Calculated properties

crystal, symmetry, case, method, "nearest-neighbour Si–B distance, charge state 0 [Å]", off-center displacement of Si (charge state 0) [Å], "nearest-neighbour Si–B distance, charge state -1 [Å]", off-center displacement of Si (charge state -1) [Å]
Al7BN8, Cm, "Si_N center, ordered alloy, Wyckoff position 2a, neighbors: 1 B + 3 Al, mean distance 1.83 Å", r²SCAN, 1.93, 0.07, 1.94, 0.03